Simulation summary

With GFN1-xTB (tight binding), we obtain for ordered AlP0.5As0.5 in R-3m a lowest optical phonon frequency at Γ (imaginary shown as negative) of 155.6 cm⁻¹.